Simulation summary

Within PBEsol, BiO$_4$Sc$_3$Se$_2$ (Amm2, #38) (remark: doubtful: the cell and its end members may not have kept one structure) is found to have an energy of mixing from Bi2O2Se and Sc2O2Se in the I4/mmm structure of 33.62 meV/atom.